Calculations on ordered HgGeSb1.5P0.5 (C2, no. 5) with HSE06 (remark: doubtful: it includes the strain energy of another functional's geometry) yield a formation energy from the elements of 0.05 eV/atom.
With HSE06, we obtain for CrVTi3N5 (R3m, no. 160) (remark: doubtful) a formation energy from the elements of -1.51 eV/atom.
Calculations on Al3Cu2PtCo2 (Pmm2, no. 25) with r²SCAN (remark: doubtful: it includes the strain energy of another functional's geometry) yield a formation energy from the elements of -0.35 eV/atom.
With r2SCAN+rVV10, we obtain for FeSeSN3Cl2 (P-1, no. 2) a formation energy from the elements of 0.05 eV/atom.